{"formula": "amorphous Ga-Zn oxide (Ga:Zn = 1:2)", "case": "Ga atom (with a share of the trapped electrons; neighbours O at 1.88, 2.06, 2.07 and 2.12 Å; nearest metal Zn at 2.47 Å; 1.58 Å from the defect) at an O vacancy (charge 0; the missing O was bonded to 1 Ga and 2 Zn; nearest metals Zn at 1.3 Å, Ga at 1.6 Å, Zn at 2.2 Å, Zn at 3.4 Å and Ga at 3.4 Å)", "xc": "HSE06 ΔSCF on r2SCAN geometries", "remark": "not checked against measurements; a learned potential made the glass", "Ga 2p XPS binding energy shift vs. the mean over Ga atoms in the defect-free film [eV]": -0.26}